TlDyS2 [No. 166] (at 300 kelvin) was studied in r²SCAN+rVV10, where its lattice thermal conductivity κ_L of an individual 100 nm crystallite along the a axis equals 2.0 W/m-K, its b-axis lattice thermal conductivity of a single 100 nm grain equals 2.0 W/m-K and its lattice thermal conductivity along the c axis within a single 100 nm grain equals 0.90 W/m-K.

Within HSE06 with spin–orbit coupling, BiInS2 [No. 15] is found to have an intrinsic carrier concentration at 300 K of 3e+21 per cm³, an intrinsic carrier concentration at 600 K of 3e+21 per cm³ and an intrinsic carrier concentration at 900 K of 3e+21 per cm³.